First-principles data

| Crystal | Space group | System | Theory | Remark | Result |
|---|---|---|---|---|---|
| InGa3Se3S | P3m1, no. 156 | neutral Ga monovacancy (next to 1 Ga and 3 Se), supercell of 32 atoms | PBE+D3(BJ) | doubtful | net spin magnetisation per cell 0.333 μ_B; maximum local spin moment 0.059 μ_B |
| InGaP2 | R3m, no. 160 | substitutional Ge impurity at the P site (next to 1 Ga and 3 In), Ge doping level: 25% | HSEsol | doubtful | net spin magnetisation per cell 0.000 μ_B; maximum local spin moment 0.000 μ_B |
| Sc3Al2N5 | R-3m, no. 166 | substitutional Cd impurity at the Al site, 1 in every 8 substituted | DFT (PBE) | doubtful | net spin magnetisation per cell 0.412 μ_B; maximum local spin moment 0.042 μ_B |
| TiTaCo3Al3 | P-4m2 | neutral Ti-on-Ta antisite, 32-atom cell | DFT (PBEsol) | doubtful | net spin magnetisation per cell 0.845 μ_B |